Simulation summary

PET-OMat-S (machine-learned potential) gives cubic Sr2AlFeO6 [#225] (remark: not the ground state; doubtful: the cell and its end members may not have kept one structure) a ΔH_mix relative to SrFeO3 (Pm-3m) and SrAlO3 (Pm-3m) of 29.06 meV per atom.